{"formula": "clean (10-10)-oriented AlN surface", "case": "N atom (in C6H18N3Ti; bonded to 2 C and Ti) of the adsorbed product of the step Ti(NMe2)4 → Ti(NMe2)3* + NMe2*, surface concentration Γ = 1.08 nm⁻²", "xc": "HSE06 ΔSCF on r²SCAN+rVV10 geometries", "remark": "its lab check passed, but had no case like this; the product may have lower forms", "N 1s core ionization energy (relative to the vacuum level of the surface with no adsorbate, calibrated using one experimental peak) [eV]": 402.99, "ΔEB(N 1s) relative to the substrate line [eV]": 1.87}
{"formula": "rock-salt lead(II) selenide", "case": "barium at the lead position", "xc": "r²SCAN+rVV10", "barium Bader net charge at a total defect charge of 0 [e]": 1.40}
{"formula": "bare tetragonal SrTiO3(001), SrO-ended", "case": "ordered monolayer of the sulfonic acid C8H18O3S (R-SO3H → RSO3* + H*, R = octyl, H* on a surface anion), molecular coverage 2.2 nm⁻², 2 per periodic cell", "xc": "r²SCAN+rVV10 on rev-vdW-DF2 geometries", "remark": "not checked against measurements", "energy of reaction per attached molecule starting from the unfunctionalised substrate and the gas (negative if downhill) [eV]": -3.71}
{"formula": "vacancy-compensated N-doped tetragonal Hf0.5Zr0.5O2 (P42/nmc), with N on 3.12% of anion sites and vacancies on 1.56% of O sites", "case": "Hf16Zr16O61N2 SQS supercell, one configuration, matched to the polar phase's (111) plane at 0% biaxial strain, own lowest-energy orientation", "xc": "r²SCAN+rVV10", "mean Born dynamical charge of Hf [e]": 5.29, "mean Born dynamical charge of Zr [e]": 5.36, "mean Born dynamical charge of O [e]": -2.69, "mean Born dynamical charge of N [e]": -3.28}
{"formula": "near-interface V_W in a-HfO2/1L WS2", "case": "3.1 Å deep in single-layer WS2 (interface 2), S-coordinated site, CN = 6", "xc": "HSE06+D3(BJ)", "remark": "one site in one model; the carrier is trapped on other atoms nearby; not converged with the cell's size; this method missed its lab check", "(+1/-1) charge transition level above the a-HfO2 VBM [eV]": 2.05, "depth of the (+1/-1) defect level below the conduction band edge of amorphous HfO2 [eV]": 3.50}
{"formula": "4H-SiC(11-20) with 14.9 HF nm⁻² adsorbed on the initially clean surface", "case": "1.07 nm² supercell", "xc": "RPBE//r²SCAN+rVV10", "remark": "a rebuilt layer, which a real surface needn't reach; r2SCAN+rVV10 missed its lab check on level shifts", "change in vacuum level on surface modification, aligned to the potential in the slab interior [eV]": 0.49}
{"formula": "α-cristobalite SiO2(101) with 4.9 single silanols per nm²", "case": "reaction O-H* + Co(EtCp)2 → O-Co(EtCp)* + EtCpH (first ligand exchange), 1.63 nm² cell", "xc": "RPBE//r²SCAN+rVV10", "remark": "r2SCAN+rVV10 missed its lab check on barriers; a spin crossing wasn't calculated; its electronic state is in doubt", "overall activation energy, largest rise from any state to a later one, with desorption included [eV]": 2.02}
{"formula": "reaction Al(dmap)I* → Al(dmap)* + I* on Al/Cu-terminated η2-CuAl(001) (axes b < c < a)", "case": "dmap: 1-dimethylamino-2-propoxide", "xc": "harmonic transition-state theory on rev-vdW-DF2", "remark": "this method missed its lab check on barriers; the saddle has no imaginary mode on a rigid slab; a lower minimum than the products' lies just after the saddle", "log10 of the reverse rate constant in s⁻¹ at 300 °C, per site at unit coverages": 10.2}
{"formula": "dissociation of adsorbed NH into adsorbed H and N on NH-covered Mo(321) (precoverage 14.4 nm⁻²)", "case": "supercell area of 1.11 nm²", "xc": "rev-vdW-DF2", "remark": "not checked against measurements; the layer rearranges into a higher form than its reference, and a lower one may exist; the search may have missed a lower arrangement of the layer", "reaction energy with each species adsorbed separately [eV]": -0.51}
{"formula": "Al3 Ru2", "sg": "I4/mmm, No. 139", "case": "Mo in solid solution, chemical-potential range limited by precipitation of the pure elements or by vacancies forming spontaneously, without other compounds as competing phases", "xc": "RPBE on r²SCAN geometries", "remark": "the same calculation in r2SCAN missed its lab check; this route is in doubt", "activation energy for Ru-vacancy-mediated diffusion at equilibrium under Ru-rich conditions, referenced to the most stable site [eV]": 6.88, "activation energy for Ru-vacancy-mediated diffusion at equilibrium under Al-rich conditions, referenced to the most stable site [eV]": 3.36}
{"formula": "surface-hydroxylated m-ZrO2(-111) (4.5 OH_br/nm²)", "case": "surface Zr atom (bonded to 7 O, and to O of the adsorbate; 1.7 Å below the adsorbate-free surface's top heavy atom) beside intact adsorbed Si(OEt)4, surface concentration Γ = 0.75 nm⁻²", "xc": "PBEsol ΔSCF on r²SCAN+rVV10 geometries", "remark": "its lab check passed, but had no case like this; its calibration, in a metal, may not carry over; a bond of the surface opens; less sure for a transition metal in a compound", "Zr 3d5/2 core ionization energy (relative to the vacuum level of the surface with no adsorbate, calibrated using one experimental peak) [eV]": 186.06}
{"formula": "wurtzite GaN", "sg": "P63mc", "case": "B on Ga's site next to Sc on Ga's site, charge 0, Cs symmetry, local vibrational mode: the highest of 6", "xc": "r2SCAN meta-GGA", "Δω_harm (¹¹B→¹⁰B at defect B) [cm-1]": 20.4}
{"formula": "a-In–Ga–Zn–O with cation ratio In:Ga:Zn = 10:1:1", "case": "In atom (bonded to 6 O at 2.13 to 2.27 Å), defect-free, melt-quenched sample 6", "xc": "LAK on r²SCAN geometries", "remark": "such values missed their lab check, which had only other elements; a learned potential made the glass", "¹¹⁵In NMR quadrupolar coupling parameter C_Q [MHz]": -128}
{"formula": "aqueous-phase HF attack cleaving the B–O linkage of a B(OH)2-OSi(OH)3 cluster representing borosilicate glass", "case": "associative pathway, 2 additional explicit waters, etchant concentration 1 mol/L", "xc": "DLPNO-CCSD(T)/CBS//B3LYP-D4 plus ωB97M-V/SMD solvation", "remark": "this method missed its lab check; the change with temperature is unreliable", "decadic logarithm of the Eyring–Polanyi rate per bond in s⁻¹ at 80 °C with etchant at 1 mol dm⁻³": 0.9}
{"formula": "hafnium orthosilicate (HfSiO4)", "sg": "I4_1/amd, No. 141", "case": "antisite silicon on the hafnium sublattice adjacent to a missing hafnium atom, charge 0, spin 1, about C1 symmetry, nucleus: O with 1 Si at 1.70 Å and 1 Hf at 2.38 Å, 3.08 Å from the atom with the most spin", "xc": "r²SCAN on HSE06 geometries", "remark": "in a test radical the isotropic part was over 25% off the all-electron value", "Fermi contact hyperfine coupling a_iso of ¹⁷O [MHz]": -44.4, "anisotropic ¹⁷O hyperfine coupling constant b (A∥ = a + 2b) [MHz]": -60.3}
{"formula": "HfZrO4", "sg": "Pc", "case": "La on Hf's site next to Y on Hf's site, polar orthorhombic phase, Hf and Zr in alternate (001) planes, charge -1, spin 1/2, about C1 symmetry, nucleus: Zr with 7 O at 2.04 to 2.30 Å, 4.04 Å from the atom with the most spin", "xc": "r²SCAN on HSE06 geometries", "remark": "this charge is never the stable one; the isotropic part lacks core polarization; in a test radical the isotropic part was over 25% off the all-electron value", "axial hyperfine parameter b of ⁹¹Zr (defined by A∥ = a + 2b) [MHz]": -5.60}
{"formula": "amorphous InGaZnO4 with 6.9 OH per nm²", "case": "band of the O-H stretch of hydrogen-bonded OH bonded to Ga and In (the lower in wavenumber of 2 such; one mode per cell) at the reacting site after the step O-H* + MoO2Cl2 → O-MoO2Cl* + HCl, 1.2 nm² cell", "xc": "GGA-PBEsol", "remark": "not checked against measurements; one small patch, and a learned potential made the glass; the product may have lower forms; rough, from few k-points", "IR intensity per cell summed over both in-plane directions [km/mol]": 2300}
{"formula": "Be/Si co-substituted GaN in the layered hexagonal phase, kept flat, with cation-site fractions of 25% and 25%, respectively", "case": "unstressed, disorder represented by a single Ga24Be12Si12N48 quasirandom cell", "xc": "GGA-PBEsol", "remark": "not checked against measurements", "cell parameter a [Å]": 3.124, "c lattice parameter [Å]": 4.687}
{"formula": "reaction Rh(EtCp)(cod)* → Rh(cyclo[CCH2CH2CHCHCH2CH2CH])(EtCp)* + H* on Rh(211) precovered with 7.9 O per nm²", "case": "1.78 nm² cell, cod: 1,5-cyclooctadiene", "xc": "RPBE//rev-vdW-DF2", "remark": "the layer rearranges into a higher form than its reference, and a lower one may exist; it binds differently on the clean surface", "transition-state energy relative to that on the clean surface, both referenced to the gas phase [eV]": 1.48}
{"formula": "amorphous InGaO_x (In/Ga = 1/5)", "case": "O atom (bonded to 2 In and 1 Ga at 1.88 to 2.20 Å), defect-free, melt-quenched sample 6", "xc": "LAK on r²SCAN geometries", "remark": "such values missed their lab check; a learned potential made the glass", "electric quadrupole coupling constant C_Q of the O-17 nucleus [MHz]": 5.82}
{"formula": "gaseous YH(NMe2)2⁻", "case": "doublet, anion of: bis(dimethylamido)hydridoyttrium", "xc": "ωB97X-D3(BJ)", "centre-to-ligand Y–H distance [Å]": 2.072, "centre-to-ligand Y–N distance [Å]": 2.176, "minimum H-Y-N angle [degrees]": 108, "widest angle at yttrium between Y–H and Y–N bonds [degrees]": 110, "N-Y-N bond angle [degrees]": 106}
{"formula": "a-In2O3", "case": "In atom (bonded to 6 O; to 5 O without the defect; 3.44 Å from the defect) at an O vacancy holding two H (charge 0; as two H on metals; the missing O was bonded to 3 In; nearest metals In at 2.2 Å, In at 2.3 Å, In at 2.4 Å, In at 3.2 Å and In at 3.2 Å)", "xc": "r2SCAN meta-GGA", "remark": "not checked against measurements; a learned potential made the glass; with the core hole its sign may differ", "initial-state In 1s binding energy relative to the average for indium in the defect-free film [eV]": -0.35, "initial-state chemical shift of the In 1s XPS binding energy from the same atom's defect-free value [eV]": -0.10}
{"formula": "C interstitial near the SiO2/4H-SiC(11-20) interface", "case": "a-SiO2, distance to interface 2 = 4.6 Å, q = +2: bonds to 1 O + 1 Si, q = -2: bonds to 1 O + 2 Si", "xc": "r2SCAN meta-GGA", "remark": "one site in one model; includes a wider rearrangement of the stack; not converged with the cell's size; the same calculation in HSE06 missed its lab check", "Fermi level above the 4H-SiC VBM at which charge states 0 and -1 have equal formation energy [eV]": 2.12}
{"formula": "amorphous Ga-Zn oxide (Ga:Zn = 1:1)", "case": "O atom (bonded to 1 Ga and 3 Zn; 3.24 Å from the defect) at an O vacancy holding two H (charge 0; as two H on metals; the missing O was bonded to 2 Ga and 1 Zn; nearest metals Ga at 1.8 Å, Ga at 1.9 Å, Zn at 2.4 Å, Zn at 2.6 Å and Ga at 3.4 Å)", "xc": "HSE06 on r²SCAN geometries", "remark": "such values missed their lab check; a learned potential made the glass; includes a lasting rearrangement of the glass", "electric quadrupole coupling constant C_Q of the O-17 nucleus [MHz]": 1.70}